formula	symmetry	case	theory	remark	result
MoO2Cl2* → MoOCl2* + O* on Mo(110) precovered with 5.3 H/nm²	-	1.12 nm² cell	RPBE//rev-vdW-DF2	-	transition-state energy relative to the gas-phase reactant -2.63 eV; transition-state energy relative to that on the clean surface, both referenced to the gas phase 0.18 eV
magnesia (MgO)	Fm-3m	Tc-for-Mg substitution, in its lowest form at each charge	HSE06	not checked against measurements	relaxation volume of the defect with charge 0 2.8 Å³
anatase TiO2 with 1 La for Ti and 1 P for Ti in 8 formula units	-	lowest arrangement found, stress-free, space group P1	r2SCAN+rVV10	not checked against measurements; the anatase cell is probably only metastable; the anatase cell is partly reconstructed	largest O displacement magnitude u_max from ideal positions 1.26 angstrom
one Li atom on a free-standing 1H-WSe2 sheet missing one complete WSe_6 trigonal prism	-	-	RPBE on r2SCAN+rVV10 geometries	the same calculation in r2SCAN+rVV10 missed its lab check; the empty opening is metastable	binding energy at the most stable site, relative to the free atom (positive = bound) 3.07 eV; energy of the transition state for crossing the sheet, with the free atom as zero -2.97 eV; ΔE at the most stable site, relative to an adatom on the defect-free sheet -2.39 eV; relative energy of the pass-through transition state (zero: adatom on pristine sheet) -2.29 eV
Cu(111) (clean surface)	-	surface Cu atom (bonded to 9 Cu, and to C of the adsorbate; 0.2 Å above the adsorbate-free surface's top heavy atom; one of 2 alike) beside intact adsorbed hexafluorobutadiene, coverage 1.14 per nm²	PBEsol ΔSCF on r2SCAN+rVV10 geometries	its lab check passed, but had no case like this	Cu 2p3/2 XPS peak position on a Fermi-referenced binding-energy scale calibrated with one measured line 932.85 eV; Cu 2p3/2 chemical shift referenced to the substrate's own Cu 2p3/2 line 0.04 eV
RuCp2 adsorbed on bare Cu2O(111)	-	coverage 0.81 per nm², intact	rev-vdW-DF2//r2SCAN+rVV10	not checked against measurements	electronic adsorption energy ΔE_ads, exothermic negative -0.92 eV
nonstoichiometric perovskite BaTiO3 missing 1 Ti and 2 O per 8-formula-unit supercell	-	lowest arrangement found, stress-free, space group Cm, pseudocubic axes a ≤ b ≤ c	LDA	not checked against measurements	unit cell parameter a 3.936 angstrom; unit-cell edge length b 3.936 angstrom; lattice parameter c 3.985 angstrom; unit-cell volume per formula unit (V/Z) 61.72 Å³; average M–X–M angle between connected octahedra 173.3 °; max(abs(α − 90°), abs(β − 90°), abs(γ − 90°)) 0.3 °
diffusion of Ti in bulk bcc W	-	-	RPBE	the same calculation in r2SCAN missed its lab check	E_m(Ti_W–V_W) 1.75 eV
alpha-Al2O3	R-3c	interstitial W, in its lowest form at each charge	HSE06	the supercell may bias an open shell's anisotropy; not checked against measurements	lowest diagonal component of the elastic dipole tensor in its principal axes, for charge state +1 and a Fermi level at the valence band edge (positive if it swells the crystal) 27.3 eV; intermediate principal value of the force dipole tensor (elastic dipole, positive for dilation of the crystal) in the +1 charge state, E_F at the valence band top 29.9 eV; highest principal component of the elastic dipole tensor, P_max (charge state +1, Fermi level at the valence band maximum, positive for expansion of the host) 38.1 eV
polar Pca2₁ ZrO2 containing Yb on 12.5% of cation sites together with compensating O-site vacancies on 3.12% of O sites	-	stress-free, one quasi-random Zr28Yb4O62 cell	LDA	not checked against measurements	a lattice parameter 5.193 angstrom; cell parameter b 5.056 angstrom; lattice constant c 5.074 angstrom
Ni_Se in free-standing monolayer 1T-PtSe2	-	-	rev-vdW-DF2	depends on the cell's size; not checked against measurements	formation energy when neutral (from fcc Ni and solid Se) 1.95 eV
bare W(110) versus amorphous Si3N4 with 4.3 NH2 and 4.3 NH per nm²	-	initial uptake of WCl5 after the inhibitor bis(dimethylamino)dimethylsilane (100 Pa; a layer with a one-molecule gap in each cell wherever it stays), precursor at 10 Pa	transition-state theory on rev-vdW-DF2//r2SCAN+rVV10 (no better than guessing on published processes)	this method missed its lab check on sticking probabilities; first steps on ideal surfaces, not a film's selectivity; one patch of a glass that a learned potential made; the slab has a lower form; this approach missed its lab check on selectivity; uptake on W(110) may be too high	orders of magnitude by which uptake on W(110) is faster than on Si3N4 at 250 °C 0.0; orders of magnitude by which uptake on W(110) is faster than on Si3N4 at 400 °C 0.0; orders of magnitude by which uptake on W(110) is faster than on Si3N4 at 550 °C 0.0
Cd_i in amorphous Al2O3	-	charge +1, Fermi level at mid-gap, mean over cells' lowest sites	DD-PBE0 on r2SCAN geometries	not checked against measurements; a learned potential made the glass	formation energy with μ_Cd set to the energy of an isolated Cd atom 0.74 eV
Cu-Pt compound Cu3Pt	Pm-3m	(001) antiphase boundary, with a shift of 1/2[110]	r2SCAN	rough	excess volume per unit fault area, ΔV/A -0.03 angstrom
free pair of neutral fluorine and rhodium atoms	-	lowest electronic state found, relative to the separate atoms	scalar-relativistic r2SCAN	not checked against measurements	interatomic potential at 0.5 Å 804.1 eV; interatomic potential at 0.6 Å 431.6 eV; interatomic potential at 0.7 Å 239.7 eV; interatomic potential at 0.8 Å 139.4 eV; interatomic potential at 0.9 Å 83.35 eV; interatomic potential at 1 Å 49.70 eV
zinc sulphide (ZnS)	P63mc	prismatic stacking fault (PSF) on the (11-20) plane, with a shift of 1/2[1-101], repeated every 31 Å	HSE06 on r2SCAN geometries	not checked against measurements; a shift away from the gap comes only from the repetition	calculated band-gap shrinkage 0.054 eV; ΔE_v relative to the perfect crystal 0.059 eV; conduction band offset relative to the perfect crystal (positive upward) 0.005 eV
D019 Ir3W	P63/mmc	r2SCAN structure	LAK + Boltzmann transport with a constant relaxation time	the same calculation in r2SCAN missed its lab check on Hall coefficients for a constant mean free path; a component's sign depends on the scattering that is assumed	ordinary R_H (B ∥ a, B → 0, 295 K) -0.050 ×10⁻¹⁰ m³/C; normal Hall coefficient at 295 K in a weak magnetic field parallel to c (negative for n-type conduction) 4.05 ×10⁻¹⁰ m³/C; orientation-averaged normal Hall coefficient at 295 K (low field, negative for n-type conduction) 1.32 ×10⁻¹⁰ m³/C
gaseous SnMe2F⁻	-	singlet, anion of: fluorodimethyltin	ωB97X-D3(BJ)	-	q_Hirshfeld(Sn) 0.03 e; Hirshfeld charge per methyl ligand -0.30 e; q_Hirshfeld(F) -0.41 e
the reactant complex of the gas-phase ligand exchange Rh(acac)3 + AlH3 → RhH(acac)2 + AlH2(acac)	-	singlet; acac: acetylacetonate	ωB97X-D3(BJ)	-	Rh-O internuclear distance for the bond broken in going from reactants to products 2.01 angstrom; Rh-O MBO (bond broken on reaction) 0.84; Al-H internuclear distance for the bond broken in going from reactants to products 1.59 angstrom; Al-H MBO (bond broken on reaction) 0.95; Rh–H distance (bond formed in the reaction) 3.52 angstrom; Rh-H Mayer bond order (bond formed by the reaction) 0.00
reaction Ir(Cp)* → Ir* + (Cp)* on Al/Ir-terminated IrAl(110)	-	-	optB88-vdW//rev-vdW-DF2	the same calculation in rev-vdW-DF2 missed its lab check; DFT didn't follow the whole path	E_a from the adsorbed reactant 1.49 eV
dissociative electron attachment to gas-phase SiH(OH) forming OH⁻ and SiH	-	-	ωB97M-V//ωB97X-D3(BJ)	not checked against measurements	thermochemical threshold E_th(0 K) 3.47 eV
the gas-phase reaction AlMeF2 → AlF2 + Me	-	-	a collision-limit estimate on ωB97M(2)//PBE0-D3(BJ)	not checked against measurements	log10(k∞,max/s⁻¹) at 200 °C -21.1; log10(k∞,max/s⁻¹) at 300 °C -14.3; log10(k∞,max/s⁻¹) at 400 °C -9.5
atomic oxygen on Pd(100)	-	1.6 O atoms/nm², most stable site	rev-vdW-DF2	this method missed its lab check on pure metals	E_ads(O) vs. H2O(g) − H2(g) (exothermic if < 0) 0.94 eV
interstitial H near the interface of amorphous Al2O3 on amorphous InGa3Zn2O8	-	0.6 Å into the amorphous InGa3Zn2O8 from interface 1, bonded to 1 O at charge +1, bonded to 1 Zn at charge -1	HISS	one site in one model; the same calculation in HSE06 missed its lab check	effective U for charge state 0 -3.96 eV